formula	symmetry	system	functional	result
PbPtO4	P2/m	with the lattice vectors of SnPtO4	SevenNet-l3i5 (machine-learned potential)	bulk modulus 185 GPa
NpAsSe	P4/nmm	-	PBEsol+SOC	DOS within ~0.2 eV of E$_F$ 1.799 states/eV per atom; max. atomic spin moment m$_s$ 3.159 μ_B; maximum on-site orbital magnetic moment (absolute value) 2.886 μ_B
NiMo$_7$	P2/m, No. 10	-	MACE-MPA-0 (machine-learned potential)	E$_f$ 0.07 eV per atom
Cu$_3$Sr$_2$O$_5$	Cmmm, No. 65	+1.6% axial strain along [100] at fixed cross-section	DFT (PBEsol)	DOS within ~0.2 eV of E$_F$ 0.323 states/eV per atom; E$_{strain}$ 2.663 meV atom⁻¹; tension-positive uniaxial stress 4.054 GPa